Computed values

According to r2SCAN+U+rVV10 shifted to the HSE06 gap, rubidium copper chromium chloride (RbCuCrCl6) (#5) has a direct-transition absorption onset at α = 1 × 10⁴ cm⁻¹ of 2.88 eV, a calculated excess of the optical onset over the energy gap of 0.03 eV, a direct-transition absorption onset at α = 10 × 10⁴ cm⁻¹ of 3.69 eV, a direct-transition absorption coefficient α(589 nm) of 0.00 per μm and an ideal solar cell efficiency for a 0.5 μm thick absorber with direct absorption only of 2.6 %. According to r2SCAN+U shifted to the HSE06 gap, CoNb3(PO4)6 (#1) has a direct-transition absorption onset at α = 1 × 10⁴ cm⁻¹ of 3.35 eV, a calculated excess of the optical onset over the energy gap of 0.03 eV, a direct-transition absorption onset at α = 10 × 10⁴ cm⁻¹ of 3.91 eV, a direct-transition absorption coefficient α(589 nm) of 0.00 per μm and an ideal solar cell efficiency for a 0.5 μm thick absorber with direct absorption only of 2.0 %. At the r2SCAN shifted to the HSE06 gap with spin–orbit coupling level, Cs4RbI5 (Immm) shows a direct-transition absorption onset at α = 1 × 10⁴ cm⁻¹ of 4.68 eV, a calculated excess of the optical onset over the energy gap of 0.03 eV, a direct-transition absorption onset at α = 10 × 10⁴ cm⁻¹ of 5.25 eV, a direct-transition absorption coefficient α(589 nm) of 0.00 per μm and an ideal solar cell efficiency for a 0.5 μm thick absorber with direct absorption only of 0.0 %. According to r2SCAN+rVV10 shifted to the HSE06 gap, magnesium zinc telluride (Mg2ZnTe3) (#9) has a direct-transition absorption onset at α = 1 × 10⁴ cm⁻¹ of 2.97 eV, a calculated excess of the optical onset over the energy gap of 0.04 eV, a direct-transition absorption onset at α = 10 × 10⁴ cm⁻¹ of 3.68 eV, a direct-transition absorption coefficient α(589 nm) of 0.00 per μm and an ideal solar cell efficiency for a 0.5 μm thick absorber with direct absorption only of 4.8 %. At the r2SCAN+rVV10 shifted to the HSE06 gap level, C14H22Cd2N6O12 (#2) shows a direct-transition absorption onset at α = 1 × 10⁴ cm⁻¹ of 5.79 eV, a calculated excess of the optical onset over the energy gap of 1.13 eV, a direct-transition absorption onset at α = 10 × 10⁴ cm⁻¹ of 6.08 eV, a direct-transition absorption coefficient α(589 nm) of 0.00 per μm and an ideal solar cell efficiency for a 0.5 μm thick absorber with direct absorption only of 0.0 %. According to r2SCAN shifted to the HSE06 gap, lanthanum nickel gallium sulfide (La3NiGaS7) (#173) has a direct-transition absorption onset at α = 1 × 10⁴ cm⁻¹ of 3.06 eV, a calculated excess of the optical onset over the energy gap of 0.14 eV, a direct-transition absorption onset at α = 10 × 10⁴ cm⁻¹ of 3.13 eV, a direct-transition absorption coefficient α(589 nm) of 0.00 per μm and an ideal solar cell efficiency for a 0.5 μm thick absorber with direct absorption only of 3.6 %. According to r2SCAN shifted to the HSE06 gap, β-cryolite (Na3AlF6) (#71) has a direct-transition absorption onset at α = 1 × 10⁴ cm⁻¹ of 8.88 eV, a calculated excess of the optical onset over the energy gap of 0.56 eV, a direct-transition absorption onset at α = 10 × 10⁴ cm⁻¹ of 9.25 eV, a direct-transition absorption coefficient α(589 nm) of 0.00 per μm and an ideal solar cell efficiency for a 0.5 μm thick absorber with direct absorption only of 0.0 %. At the r2SCAN shifted to the HSE06 gap level, Cd5(BO3)3Cl (#8) shows a direct-transition absorption onset at α = 1 × 10⁴ cm⁻¹ of 4.60 eV, a calculated excess of the optical onset over the energy gap of 1.08 eV, a direct-transition absorption onset at α = 10 × 10⁴ cm⁻¹ of 5.61 eV, a direct-transition absorption coefficient α(589 nm) of 0.00 per μm and an ideal solar cell efficiency for a 0.5 μm thick absorber with direct absorption only of 0.0 %. According to r2SCAN shifted to the HSE06 gap, Ba7Cl2F12 (P-6) has a direct-transition absorption onset at α = 1 × 10⁴ cm⁻¹ of 7.92 eV, a calculated excess of the optical onset over the energy gap of 0.32 eV, a direct-transition absorption onset at α = 10 × 10⁴ cm⁻¹ of 8.69 eV, a direct-transition absorption coefficient α(589 nm) of 0.00 per μm and an ideal solar cell efficiency for a 0.5 μm thick absorber with direct absorption only of 0.0 %. At the r2SCAN+rVV10 shifted to the HSE06 gap level, C14H8CuF4N4O4 (#2) shows a direct-transition absorption onset at α = 1 × 10⁴ cm⁻¹ of 4.07 eV, a calculated excess of the optical onset over the energy gap of 0.34 eV, a direct-transition absorption onset at α = 10 × 10⁴ cm⁻¹ of 5.17 eV, a direct-transition absorption coefficient α(589 nm) of 0.00 per μm and an ideal solar cell efficiency for a 0.5 μm thick absorber with direct absorption only of 0.1 %. According to r2SCAN shifted to the HSE06 gap with spin–orbit coupling, U3O8(OH)2 (#2) has a direct-transition absorption onset at α = 1 × 10⁴ cm⁻¹ of 3.79 eV, a calculated excess of the optical onset over the energy gap of 0.12 eV, a direct-transition absorption onset at α = 10 × 10⁴ cm⁻¹ of 4.18 eV, a direct-transition absorption coefficient α(589 nm) of 0.00 per μm and an ideal solar cell efficiency for a 0.5 μm thick absorber with direct absorption only of 0.3 %. According to r2SCAN shifted to the HSE06 gap, YAg(SO4)2 (R-3) has a direct-transition absorption onset at α = 1 × 10⁴ cm⁻¹ of 6.24 eV, a calculated excess of the optical onset over the energy gap of 0.57 eV, a direct-transition absorption onset at α = 10 × 10⁴ cm⁻¹ of 7.64 eV, a direct-transition absorption coefficient α(589 nm) of 0.00 per μm and an ideal solar cell efficiency for a 0.5 μm thick absorber with direct absorption only of 0.0 %. At the r2SCAN+rVV10 shifted to the HSE06 gap level, C18H28Br2O2 (#2) shows a direct-transition absorption onset at α = 1 × 10⁴ cm⁻¹ of 4.36 eV, a calculated excess of the optical onset over the energy gap of 0.07 eV, a direct-transition absorption onset at α = 10 × 10⁴ cm⁻¹ of 4.36 eV, a direct-transition absorption coefficient α(589 nm) of 0.00 per μm and an ideal solar cell efficiency for a 0.5 μm thick absorber with direct absorption only of 0.0 %. According to r2SCAN shifted to the HSE06 gap, rubidium palladium hydride (Rb2PdH4) (#136) has a direct-transition absorption onset at α = 1 × 10⁴ cm⁻¹ of 4.48 eV, a calculated excess of the optical onset over the energy gap of 0.15 eV, a direct-transition absorption onset at α = 10 × 10⁴ cm⁻¹ of 4.69 eV, a direct-transition absorption coefficient α(589 nm) of 0.00 per μm and an ideal solar cell efficiency for a 0.5 μm thick absorber with direct absorption only of 0.0 %. At the r2SCAN+rVV10 shifted to the HSE06 gap level, C16H12Ag2N8 (P-1) shows a direct-transition absorption onset at α = 1 × 10⁴ cm⁻¹ of 3.61 eV, a calculated excess of the optical onset over the energy gap of 0.04 eV, a direct-transition absorption onset at α = 10 × 10⁴ cm⁻¹ of 4.55 eV, a direct-transition absorption coefficient α(589 nm) of 0.00 per μm and an ideal solar cell efficiency for a 0.5 μm thick absorber with direct absorption only of 0.8 %. At the r2SCAN shifted to the HSE06 gap level, lithium copper mercury fluoride (Li2CuHgF6) (#14) shows a direct-transition absorption onset at α = 1 × 10⁴ cm⁻¹ of 4.13 eV, a calculated excess of the optical onset over the energy gap of 0.05 eV, a direct-transition absorption onset at α = 10 × 10⁴ cm⁻¹ of 5.74 eV, a direct-transition absorption coefficient α(589 nm) of 0.00 per μm and an ideal solar cell efficiency for a 0.5 μm thick absorber with direct absorption only of 0.0 %. According to r2SCAN+rVV10 shifted to the HSE06 gap, K3BiCl6 (P21/c) has a direct-transition absorption onset at α = 1 × 10⁴ cm⁻¹ of 5.20 eV, a calculated excess of the optical onset over the energy gap of 0.05 eV, a direct-transition absorption onset at α = 10 × 10⁴ cm⁻¹ of 5.25 eV, a direct-transition absorption coefficient α(589 nm) of 0.00 per μm and an ideal solar cell efficiency for a 0.5 μm thick absorber with direct absorption only of 0.0 %. According to r2SCAN shifted to the HSE06 gap, ZrNF (#14) has a direct-transition absorption onset at α = 1 × 10⁴ cm⁻¹ of 3.76 eV, a calculated excess of the optical onset over the energy gap of 0.47 eV, a direct-transition absorption onset at α = 10 × 10⁴ cm⁻¹ of 3.94 eV, a direct-transition absorption coefficient α(589 nm) of 0.00 per μm and an ideal solar cell efficiency for a 0.5 μm thick absorber with direct absorption only of 0.3 %. At the r2SCAN shifted to the HSE06 gap level, lanthanum yttrium oxide (La5Y3O12) (#24) shows a direct-transition absorption onset at α = 1 × 10⁴ cm⁻¹ of 5.03 eV, a calculated excess of the optical onset over the energy gap of 0.36 eV, a direct-transition absorption onset at α = 10 × 10⁴ cm⁻¹ of 5.84 eV, a direct-transition absorption coefficient α(589 nm) of 0.00 per μm and an ideal solar cell efficiency for a 0.5 μm thick absorber with direct absorption only of 0.0 %. According to r2SCAN+rVV10 shifted to the HSE06 gap, C13H17BrN2O (P21) has a direct-transition absorption onset at α = 1 × 10⁴ cm⁻¹ of 4.79 eV, a calculated excess of the optical onset over the energy gap of 0.02 eV, a direct-transition absorption onset at α = 10 × 10⁴ cm⁻¹ of 4.94 eV, a direct-transition absorption coefficient α(589 nm) of 0.00 per μm and an ideal solar cell efficiency for a 0.5 μm thick absorber with direct absorption only of 0.0 %. At the r2SCAN+rVV10 shifted to the HSE06 gap level, Li2C2O2N8·4H2O (#2) shows a direct-transition absorption onset at α = 1 × 10⁴ cm⁻¹ of 4.68 eV, a calculated excess of the optical onset over the energy gap of 0.25 eV, a direct-transition absorption onset at α = 10 × 10⁴ cm⁻¹ of 4.68 eV, a direct-transition absorption coefficient α(589 nm) of 0.00 per μm and an ideal solar cell efficiency for a 0.5 μm thick absorber with direct absorption only of 0.0 %. According to r2SCAN+rVV10 shifted to the HSE06 gap, Zn2(O2)F4 (#12) has a direct-transition absorption onset at α = 1 × 10⁴ cm⁻¹ of 4.86 eV, a calculated excess of the optical onset over the energy gap of 0.15 eV, a direct-transition absorption onset at α = 10 × 10⁴ cm⁻¹ of 5.15 eV, a direct-transition absorption coefficient α(589 nm) of 0.00 per μm and an ideal solar cell efficiency for a 0.5 μm thick absorber with direct absorption only of 0.0 %. At the r2SCAN+rVV10 shifted to the HSE06 gap level, RbLiTcBr6 (P-31c) shows a direct-transition absorption onset at α = 1 × 10⁴ cm⁻¹ of 2.92 eV, a calculated excess of the optical onset over the energy gap of 0.06 eV, a direct-transition absorption onset at α = 10 × 10⁴ cm⁻¹ of 3.08 eV, a direct-transition absorption coefficient α(589 nm) of 0.00 per μm and an ideal solar cell efficiency for a 0.5 μm thick absorber with direct absorption only of 5.5 %. At the r2SCAN shifted to the HSE06 gap level, Gd3Si2O8Br (#46) shows a direct-transition absorption onset at α = 1 × 10⁴ cm⁻¹ of 6.06 eV, a calculated excess of the optical onset over the energy gap of 0.41 eV, a direct-transition absorption onset at α = 10 × 10⁴ cm⁻¹ of 6.93 eV, a direct-transition absorption coefficient α(589 nm) of 0.00 per μm and an ideal solar cell efficiency for a 0.5 μm thick absorber with direct absorption only of 0.0 %.